Computed values

Within HISS, near-interfacial V_O defect with one N atom added, a-SiO2 on a-InGaZnO4, model #2 (2.3 Å into the amorphous InGaZnO4 from interface 1) (remark: one site in one model; the glass itself may hold the carrier; includes a wider rearrangement of the stack; the same calculation in HSE06 missed its lab check) is found to have a transition level above valence band of amorphous InGaZnO4 (+1/-1) of 2.60 eV.

Within hybrid DFT (HSE06), missing O atom with 2 H atoms added, near the boundary of amorphous Al2O3 on amorphous InGaZnO4 (0.7 Å into the amorphous InGaZnO4 from interface 2) (remark: one site in one model; one charge is only metastable; the glass itself may hold the carrier; the passivant doesn't stay bonded at the defect; an unsure charge correction; its depth differs with its charge; this method missed its lab check) is found to have a transition level above valence band of amorphous InGaZnO4 (+4/+2) of 2.83 eV.